DFT results

Crystal, Functional, R_Ti–I (reacting bond in reactant 1) [Å], BO_Mayer(Ti–I) of the reacting bond in reactant 1, Ti partial charge in the first reactant (Hirshfeld scheme) [e], Reacting H-O bond distance in reactant 2 [Å], Mayer bond order of the second reactant's reacting hydrogen–oxygen bond
the gas-phase protolysis TiI4 + CH3CH2OH → Ti(CH3CH2O)I3 + HI, ωB97X-D3(BJ), 2.49, 1.33, 0.17, 0.96, 0.98